Simulation summary

r2SCAN+U+rVV10 run on trigonal VSnCsBr₆ in P312 finished: avg. Bader charge (Cs) = 0.88 e, avg. Bader charge (Sn) = 1.38 e, avg. Bader charge (V) = 1.44 e, avg. Bader charge (Br) = -0.62 e
r2SCAN run on NH4LiBeF4 in Pna21 finished: average QTAIM atomic volume of Li = 2.9 Å³, average QTAIM atomic volume of Be = 1.3 Å³, average QTAIM atomic volume of N = 15.3 Å³, average QTAIM atomic volume of H = 2.5 Å³, average QTAIM atomic volume of F = 16.1 Å³
r2SCAN run on Nb14RuPd in Cmmm finished: L* (CIELAB colour) = 84, CIE a* = 0.00, CIE b* = 5, CIELAB chroma = 5
r2SCAN run on tetragonal Ga₅Co₄V in P4/mmm finished: computed band-gap energy = 0.00 eV
r2SCAN run on monoclinic Al₄Ir₂La₃ in C2/m finished: volume-normalized absorption cross section of a small nanosphere in water (400–700 nm) = 17 μm²/μm³, volume-normalized absorption cross section of a small nanosphere in water (700–1350 nm) = 4.9 μm²/μm³
r2SCAN run on rhombohedral Ag₅Mg in R32 finished: L* (CIELAB colour) = 96, CIE a* = -1, CIE b* = 4, CIELAB chroma = 4
r2SCAN+U run on monoclinic Mn₇LaO₁₂ in C2/m finished: avg. Bader charge (La) = 2.16 e, avg. Bader charge (Mn) = 1.81 e, avg. Bader charge (O) = -1.23 e
r2SCAN+U run on monoclinic CoMgY₂O₆ in P2₁/c finished: E(VB) − E(VB−1) in the spin channel of the valence-band maximum = 0.00 eV
r2SCAN run on monoclinic Cr₂BiNa₃S₆ in C2/m finished: formation enthalpy = -1.09 eV atom⁻¹
r2SCAN+rVV10 run on rhombohedral Ni₂Sr₂Ge in R3̄m finished: average volume per atom = 26.2 Å^3/atom
r2SCAN run on YPt2In7 in I4/mmm finished: computed Eg^SOC = 0.00 eV
r2SCAN run on tetragonal ZnPd₃Hf₈ in P4/mmm finished: formation enthalpy = -0.44 eV atom⁻¹